Q: What does HSE06 hybrid DFT give for AgTaO3 [R-3c]?
A: The calculated smallest valence-to-conduction band separation at the same k-point is 3.54 eV.

Q: What does HSE06 hybrid DFT give for trigonal F6Li2Zr?
A: The calculated smallest valence-to-conduction band separation at the same k-point is 9.12 eV.

Task: estimate the HSE06 hybrid DFT result for CClSr [C2/m].
Answer: calculated smallest valence-to-conduction band separation at the same k-point 5.39 eV

Task: estimate the r2SCAN meta-GGA result for Se7Sn4Sr3 [C2].
Answer: calculated smallest valence-to-conduction band separation at the same k-point 1.12 eV